Calculated properties

DFT (PBEsol) predicts that tetragonal FeRh2In (P4/mmm) has a bulk modulus of 196 GPa.